Simulation summary

Calculations on B in a void of the film (site 3, with 3 Ti, 4 Ge and 1 Si as neighbours) at a contact of amorphous Ti0.50(Si,Ge)0.50 on Si0.5Ge0.5, sample 16 with r²SCAN yield a dopant-induced volume change of 9.91 Å³, a residual energy E_res after removing the dopant of 0.00067 eV and a size of the volume change retained after the dopant is taken out of 0.25 Å³.

Calculations on the a-Ti0.50(Si,Ge)0.50/Si0.5Ge0.5 junction (sample 10) with one Ge atom of the amorphous film (site 11, next to 6 Ti and 2 Si) replaced by C with r²SCAN yield a dopant-induced volume change of -13.8 Å³, a residual energy E_res after removing the dopant of -0.00081 eV and a size of the volume change retained after the dopant is taken out of 0.31 Å³.

With r²SCAN, we obtain for P_Si at the a-Ti0.50Si0.50/Si interface (wide sample 5, layer 1, site 5, nearest neighbors: 1 Ti, 2 Si) a dopant-induced volume change of 3.27 Å³, a residual energy E_res after removing the dopant of -0.00034 eV and a size of the volume change retained after the dopant is taken out of 0.32 Å³.

With r²SCAN, we obtain for silicon contacted by amorphous Zr0.50Si0.50 (sample 1) with Ga in place of Si at site 3 of plane 2 (4 neighboring Si atoms) a dopant-induced volume change of -0.987 Å³, a residual energy E_res after removing the dopant of 0.00068 eV and a size of the volume change retained after the dopant is taken out of 0.14 Å³.